{"formula": "Zn4SeTe3", "sg": "R3m", "xc": "HSE06", "median energy of the optical transitions [eV]": 5.601}
{"formula": "monoclinic Ba₂CPNBr₂", "sg": "Cm", "xc": "r2SCAN", "median energy of the optical transitions [eV]": 7.147}